At the DFT (r2SCAN) level, tetragonal CuRuMg<sub>2</sub> (space group P4/mmm, no. 123) shows a formation energy of 0.0 eV per atom.

At the DFT (PBEsol) level, cristobalite-type GeO<sub>2</sub> (space group P4<sub>1</sub>2<sub>1</sub>2, no. 92) shows a mean electron effective mass of 0.45 electron masses.